First-principles data

[r2SCAN] cubic IrZn4 in Im-3m, cubic: absorption of a small sphere in water (400 to 700 nm) = 15 μm²/μm³, absorption of a small sphere in water (700 to 1350 nm) = 11 μm²/μm³